Compound & Space group & System & Functional & Remark & Result & experiment \\
\hline
platinum & Fm$\bar{3}$m, #225 & - & r2SCAN & - & average DOS within approximately ±0.2 eV of the Fermi level 1.765 states/eV per atom; Fermi velocity averaged over the Fermi surface 4.276 10⁵ m/s; G$_{H}$ 54.65 GPa; E$_{VRH}$ 153.7 GPa; C$_{11}$ 332.6 GPa; C$_{12}$ 244.0 GPa & shear modulus = 61 GPa (fcc, commercial purity), Young's modulus = 166 GPa (fcc), C11 = 346.7 GPa (fcc, 298 K), C12 = 251 GPa (cubic, single crystal, 298 K) \\
Mn2Te3 & R-3c & -1.6% biaxial strain in the (0001) plane & PBEsol & - & average DOS within approximately ±0.2 eV of the Fermi level 0.736 states/eV per atom; largest on-site spin moment 2.638 Bohr magnetons; energy difference ΔE with respect to the unstrained lattice 2.745 meV atom⁻¹; average in-plane stress (tensile positive) -1.312 GPa & - \\
intermetallic Ag$_{2}$CuSn & P2$_{1}$/m, #11 & biaxially strained by +3% in the (001) plane, cell otherwise fixed & r2SCAN & - & average DOS within approximately ±0.2 eV of the Fermi level 0.255 states/eV per atom; energy difference ΔE with respect to the unstrained lattice 18.56 meV atom⁻¹; average in-plane stress (tensile positive) 5.227 GPa & - \\
InGaNSb & P3m1 & on the lattice of InAlNSb & PBE+D4 & - & average DOS within approximately ±0.2 eV of the Fermi level 0.206 states/eV per atom & - \\
ordered PtGe$_{0.5}$Si$_{0.5}$ & P2$_{1}$/m, #11 & - & r2SCAN+rVV10 & - & average DOS within approximately ±0.2 eV of the Fermi level 0.237 states/eV per atom & - \\
lanthanum palladium boride (LaPd$_{3}$B) & Pm$\bar{3}$m, #221 & under an applied pressure of 16 GPa & LAK & - & average DOS within approximately ±0.2 eV of the Fermi level 0.825 states/eV per atom & - \\
Ba$_{2}$Ge$_{2}$Se$_{3}$Te$_{3}$ & Cm, #8 & - & SCAN & - & average DOS within approximately ±0.2 eV of the Fermi level 0.303 states/eV per atom & - \\
CuMgO2 & P-6m2 & - & rSCAN & - & average DOS within approximately ±0.2 eV of the Fermi level 0.411 states/eV per atom; Fermi velocity averaged over the Fermi surface 3.168 10⁵ m/s & - \\
intermetallic Li$_{4}$CuInSn$_{2}$ & R$\bar{3}$m, #166 & - & PBE+D3(BJ) & - & average DOS within approximately ±0.2 eV of the Fermi level 0.311 states/eV per atom & - \\
intermetallic PdNi$_{3}$Sn$_{4}$ & Pm, #6 & ε$_{biax}$ = +3% in the (100) plane & LDA & - & average DOS within approximately ±0.2 eV of the Fermi level 0.341 states/eV per atom; average in-plane stress (tensile positive) 1.580 GPa & - \\
As$_{2}$Ba$_{2}$Hg$_{3}$O$_{2}$ & I4/mmm, #139 & - & r2SCAN & doubtful & average DOS within approximately ±0.2 eV of the Fermi level 0.080 states/eV per atom & - \\
NbSi3C4 & P3m1 & - & PBE & - & average DOS within approximately ±0.2 eV of the Fermi level 0.409 states/eV per atom & - \\
intermetallic Mn$_{2}$PtPd$_{5}$ & P4/mmm, #123 & lattice parameters set to Mn$_{2}$PtNi$_{5}$ values & PBEsol & - & average DOS within approximately ±0.2 eV of the Fermi level 0.880 states/eV per atom; near-E$_{F}$ spin polarization 40.66 %; largest on-site spin moment 3.251 Bohr magnetons & - \\
barium iron tin oxide (BaFe$_{2}$SnO$_{6}$) & P4/mmm, #123 & under an applied pressure of 1.5 GPa & PBE & - & average DOS within approximately ±0.2 eV of the Fermi level 0.345 states/eV per atom; near-E$_{F}$ spin polarization 10.02 %; largest on-site spin moment 2.980 Bohr magnetons & - \\
titanium tin sulfide (TiSnS$_{4}$) & Cmmm, #65 & - & PBE & - & average DOS within approximately ±0.2 eV of the Fermi level 0.130 states/eV per atom & - \\
HgGaSSe & - & sheet, -1% biaxial strain in its plane & PBE & - & average DOS within approximately ±0.2 eV of the Fermi level 0.352 states/eV per atom; energy difference ΔE with respect to the unstrained lattice 1.631 meV atom⁻¹; avg. in-plane σ$_{2D}$ (tension > 0) -0.846 N/m & - \\